Calculated properties

Task: estimate the CHGNet 0.3.0 (machine-learned potential) result for CaF2-type nickel disilicide ((111) in-plane biaxial strain of +1.5%).
Answer: E_strained − E_unstrained -2.741 meV atom⁻¹ and average in-plane normal stress (+ tensile, − compressive) 0.170 GPa